Hf₀.₅Zr₀.₅O₂ on SiO₂ (both amorphous), Si atom (bonded to 4 O at 1.60 to 1.65 Å; 3.4 Å from the defect's centre; 2.3 Å into the amorphous SiO2 from the interface) at interstitial H (charge +1; 2.0 Å into the amorphous SiO2 from the interface) in a stack / PBEsol ΔSCF on HSE06 geometries (remark: atoms' shifts narrowly missed their lab check; one small model of the interface; the frozen core made Si's shifts 12% too large in test molecules) / final-state (screening) part of the Si 2p shift (relative to the same atom without the defect): 0.02 eV